Calculated properties

crystal  case  functional  length of the new Sn-Si bond in the product (shorter of two) [Å]  length of the new Sn-Si bond in the product (longer of two) [Å]
H/Si(110) surface, H-covered everywhere but the reaction site  reaction SnCl2(g) → SnCl2* (addition to dangling bonds; the Sn atom bridges the two sites) at two bonded surface atoms (bare Si and bare Si), 1.25 nm² cell  r2SCAN+rVV10  2.61  2.61